Computed values

Si44O66 model of amorphous SiOₓ with x = 1.5, one HF molecule, at one cell's bottleneck, in a ring of 7 Si and 5 O atoms, centred 2.16 Å from the nearest atom of the undisturbed glass, closest contact H to O 1.61 Å, at the transition state by r2SCAN+rVV10 (remark: the glass is a bond-switching model) → net Bader charge on the molecule -0.06 e, molecular bond length 0.959 Å, max. glass-atom displacement 0.43 Å, glass deformation energy E_def 0.31 eV
amorphous Zr2Al2O7 network, one N2 molecule, at rest in the deepest energy well of a single cell, centered 2.51 Å from the closest atom of the undisturbed matrix, with a closest contact of 2.16 Å between N and Al by r2SCAN+rVV10 (remark: a learned potential made the glass; for the intact gas, which may also react with the glass) → net Bader charge on the molecule -0.17 e, molecular bond length 1.109 Å, max. glass-atom displacement 0.14 Å, glass deformation energy E_def 0.24 eV
amorphous La2Si2O7 network, one triplet O2 molecule, at rest in the lowest-energy site of one cell, centered 1.63 Å from the nearest atom of the pristine glass, shortest O–O contact 2.64 Å by r2SCAN+rVV10 (remark: a learned potential made the glass; bonds of the glass change; the search can miss sites where the gas takes an electron or reacts) → net Bader charge on the molecule -0.14 e, on-molecule spin as a fraction of the free-molecule spin (S/S_free) 0.93, molecular bond length 1.235 Å, max. glass-atom displacement 1.75 Å, glass deformation energy E_def 0.63 eV, residual deformation energy of the host after guest removal 0.36 eV
amorphous Y2O3 network, one triplet O2 molecule, at rest in the deepest energy well of a single cell, centered 1.03 Å from the closest atom of the undisturbed matrix, with a closest contact of 2.47 Å between O and Y by r2SCAN+rVV10 (remark: a learned potential made the glass; bonds of the glass change; the search can miss sites where the gas takes an electron or reacts; the gas is partly an ion, which semilocal DFT favours; some of the gas's spin passes to the glass; another electronic state may be lower) → net Bader charge on the molecule -0.49 e, on-molecule spin as a fraction of the free-molecule spin (S/S_free) 0.74, molecular bond length 1.274 Å, max. glass-atom displacement 1.83 Å, glass deformation energy E_def 0.26 eV
Si30B8O72 model of borosilicate glass with four B for every 15 Si, one N2 molecule, at rest in the deepest energy well of a single cell, centered 3.21 Å from the closest atom of the undisturbed matrix, with a closest contact of 3.11 Å between N and B by r2SCAN+rVV10 (remark: the glass is a bond-switching model) → net Bader charge on the molecule -0.01 e, molecular bond length 1.112 Å, max. glass-atom displacement 0.04 Å, glass deformation energy E_def 0.00 eV
amorphous GeS2 network, one Cl2 molecule, at the saddle point of the hop through one cell's limiting aperture, centered 2.57 Å from the closest atom of the undeformed glass, nearest contact Cl–S 2.83 Å by r2SCAN+rVV10 (remark: a learned potential made the glass; for the intact gas, which may also react with the glass) → net Bader charge on the molecule -0.12 e, molecular bond length 2.005 Å, max. glass-atom displacement 1.41 Å, glass deformation energy E_def 0.65 eV
amorphous TiSi2O6 network, one NH3 molecule, at rest in the deepest energy well of a single cell, centered 2.28 Å from the closest atom of the undisturbed matrix, with a closest contact of 1.95 Å between N and Si by r2SCAN+rVV10 (remark: a learned potential made the glass) → net Bader charge on the molecule 0.05 e, length of the molecule's longest bond 1.025 Å, max. glass-atom displacement 0.31 Å, glass deformation energy E_def 1.35 eV
amorphous SiO2 of low density, one CO2 molecule, at one cell's bottleneck, centred 2.91 Å from the nearest atom of the undisturbed glass, closest contact O to O 2.93 Å, at the transition state by r2SCAN+rVV10 (remark: the glass is a bond-switching model; one of the path's saddles is unconfirmed, so the barrier may be too low; the top is approximate, as no saddle converged) → net Bader charge on the molecule -0.02 e, length of the molecule's longest bond 1.169 Å, max. glass-atom displacement 0.43 Å, glass deformation energy E_def 0.01 eV
amorphous As2Se3, one CH4 molecule, at one cell's lowest site, centred 3.05 Å from the nearest atom of the undisturbed glass, closest contact H to As 2.98 Å, at rest by r2SCAN+rVV10 (remark: a learned potential made the glass) → net Bader charge on the molecule -0.03 e, length of the molecule's longest bond 1.094 Å, max. glass-atom displacement 0.99 Å, glass deformation energy E_def 0.12 eV
amorphous Na2Si2O5 network, one H2 molecule, at one cell's bottleneck, in a ring of 2 Na, 4 Si and 6 O atoms, centred 2.25 Å from the nearest atom of the undisturbed glass, closest contact H to O 2.10 Å, at the transition state by r2SCAN+rVV10 (remark: a learned potential made the glass; one of the path's saddles is unconfirmed, so the barrier may be too low) → net Bader charge on the molecule -0.02 e, molecular bond length 0.744 Å, max. glass-atom displacement 0.30 Å, glass deformation energy E_def 0.11 eV